Simulation summary

| Crystal | Case | Method | Remark | Result |
|---|---|---|---|---|
| the reaction Si2H6* → SiH3SiH2* + H* on Rh(111) precovered with 11.9 F per nm² | 1.01 nm² cell | optB88-vdW//rev-vdW-DF2 | the same calculation in rev-vdW-DF2 missed its lab check on clean surfaces' barriers; the saddle has no imaginary mode on a rigid slab; a reactant or product has no intact minimum | energy of the transition state relative to the gas-phase reactant -0.77 eV |
| the reaction C2H2* → 2 CH* on Si-terminated Mo3Si(110) precovered with 11.8 N per nm² | 1.35 nm² cell | rev-vdW-DF2 | this method missed its lab check on clean surfaces' barriers; the layer has a lower arrangement that the search missed; the surface itself rearranges; the layer rearranges into a lower form than its reference; may include a further rebuilding of the surface; any barrier to entering the layer is left out | energy of the transition state relative to the gas-phase reactant -0.97 eV |
| Ta(CH3)3Cl2* → Ta(CH3)2Cl2* + CH3* on Si-terminated TaSi2(10-12) with 3.9 N(CH3)2 nm⁻² preadsorbed | A = 1.53 nm² | RPBE//rev-vdW-DF2 | the layer rearranges into a higher form than its reference, and a lower one may exist; getting through the layer probably has a higher barrier | energy of the transition state relative to the gas-phase reactant 5.11 eV |
| O2(ads) → 2 O(ads) on Ru(0001) covered with 2.9 PF3 nm⁻² | A = 1.02 nm² | rev-vdW-DF2 | this method missed its lab check on clean surfaces' barriers; any barrier to entering the layer is left out; the saddle is mainly another motion than the bond's breaking | energy of the transition state relative to the gas-phase reactant -2.02 eV |
| MoOCl3* dissociation to MoOCl2* + Cl* on Si/Mo(110) with 10.7 Si atoms/nm² | A = 1.12 nm² | r²SCAN+rVV10//rev-vdW-DF2 | the same calculation in rev-vdW-DF2 missed its lab check on clean surfaces' barriers | energy of the transition state relative to the gas-phase reactant -2.47 eV; energy of the transition state less that on the clean surface, both relative to the gas 3.10 eV |
| Si3H8(ads) → SiH3SiH2SiH2(ads) + H(ads) on TiSi2(111) (C54 phase, Si termination, Br precoverage 8.8 nm⁻²) | A = 1.36 nm² | rev-vdW-DF2 | this method missed its lab check on clean surfaces' barriers; the layer has a lower arrangement that the search missed; the surface itself rearranges; counts from the reactant's rearranged layer; the top may be too high, as its layer is in a higher form than the reactant's; the search may have missed a lower arrangement of the layer; may include a further rebuilding of the surface; the layer is metastable | energy of the transition state relative to the gas-phase reactant 1.84 eV |
| splitting of surface-bound AlI3 into surface-bound AlI2 and I on the Al/Ni-terminated (110) face of NiAl already carrying 7.5 adsorbed chlorine atoms per square nanometer | A = 0.94 nm² | rev-vdW-DF2 | this method missed its lab check on clean surfaces' barriers; the saddle has no imaginary mode on a rigid slab; any barrier to entering the layer is left out | energy of the transition state relative to the gas-phase reactant -0.80 eV |
| the reaction (CH3)2NNH2* → N(CH3)2* + NH2* on Ir(111) precovered with 3.1 acac per nm² | 1.61 nm² cell, acac: acetylacetonate | r²SCAN+rVV10//rev-vdW-DF2 | the same calculation in rev-vdW-DF2 missed its lab check on clean surfaces' barriers; the layer has a lower arrangement that the search missed; the layer rearranges into a higher form than its reference, and a lower one may exist; the search may have missed a lower arrangement of the layer; any barrier to entering the layer is left out | energy of the transition state relative to the gas-phase reactant -0.52 eV |
| elementary step Mo(PF3)6* → Mo(PF3)5* + PF3* on the Si-terminated tetragonal MoSi2(112) slab bearing 3.6 CH3 species per nm² | A = 1.65 nm² | RPBE//rev-vdW-DF2 | the barrier may be too high, as the path starts above the reactants' lowest state; only an estimate, as no saddle converged | energy of the transition state relative to the gas-phase reactant 2.41 eV; energy of the transition state less that on the clean surface, both relative to the gas 0.44 eV |
| reaction Cu(hfac)2* → Cu(hfac)* + hfac* on Al-terminated θ-CuAl2(001) precovered with 21.9 Cu per nm² | 1.83 nm² cell, hfac: hexafluoroacetylacetonate | rev-vdW-DF2 | this method missed its lab check on clean surfaces' barriers; the surface itself rearranges; counts from the reactant's rearranged layer; the layer is metastable; only an estimate, as no saddle converged | energy of the transition state relative to the gas-phase reactant -2.78 eV |
| IrCl(CO)3* decomposition to Ir(CO)3* + Cl* over Al/Ir-terminated IrAl(110) with 15.6 atoms/nm² of predeposited iridium | A = 1.02 nm² | optB88-vdW//rev-vdW-DF2 | the same calculation in rev-vdW-DF2 missed its lab check on clean surfaces' barriers | energy of the transition state relative to the gas-phase reactant -3.86 eV |
| reaction SiH2I2* → SiHI2* + H* on Si-terminated IrSi(011) (axes b < a < c) precovered with 2.5 CH2CHCH2 per nm² | A = 1.57 nm² | r²SCAN+rVV10//rev-vdW-DF2 | the same calculation in rev-vdW-DF2 missed its lab check on clean surfaces' barriers | energy of the transition state relative to the gas-phase reactant -0.18 eV |
| SiH2Cl2* → SiH2Cl* + Cl* on a RuSi(110) slab (CsCl type, Ru/Si-terminated) with a preadsorbed O coverage of 12.3 nm⁻² | A = 0.97 nm² | r²SCAN+rVV10//rev-vdW-DF2 | the same calculation in rev-vdW-DF2 missed its lab check on clean surfaces' barriers; the layer has a lower arrangement that the search missed; the surface itself rearranges; the layer rearranges into a higher form than its reference, and a lower one may exist; the search may have missed a lower arrangement of the layer; may include a further rebuilding of the surface; only an estimate, as no saddle converged | energy of the transition state relative to the gas-phase reactant 1.48 eV |
| reaction [CH3][N]1[SiH]2[N]([CH3])[C]12[CH3]* → cyclo[C(CH3)N(CH3)SiHN(CH3)]* on Ni/Si-terminated NiSi(010) (axes b < a < c) | - | rev-vdW-DF2 | this method missed its lab check; it probably has a faster way to split; an earlier saddle may be higher; further bonds break past the saddle; the top lies below the separated reactants or products | energy of the transition state relative to the gas-phase reactant -3.28 eV |
| acetylacetonate release SiCl3OC(CH3)(CHC(CH3)(O))* → acac* + SiCl3* on mixed Co/Si-terminated CoSi2(110) | acac: acetylacetonate | RPBE//rev-vdW-DF2 | only an estimate, as no saddle converged | energy of the transition state relative to the gas-phase reactant 0.87 eV |
| Si3H8(ads) → SiH3SiHSiH3(ads) + H(ads) on Si-terminated NiSi2(111), PF3-precovered at 1.7 nm⁻² | A = 1.15 nm² | RPBE//rev-vdW-DF2 | - | energy of the transition state relative to the gas-phase reactant 1.03 eV |
| the reaction AlI3* → AlI2* + I* on Al-terminated Al3Ta(110) precovered with 8.6 Cl per nm² | 1.4 nm² cell | RPBE//rev-vdW-DF2 | the layer has a lower arrangement that the search missed; the surface itself rearranges; counts from the reactant's rearranged layer; may include a further rebuilding of the surface | energy of the transition state relative to the gas-phase reactant 1.56 eV |